Calculated properties

Compound; Symmetry; Functional; Formation energy [eV per atom]
Zn2NBr; Pna21; r²SCAN; -0.52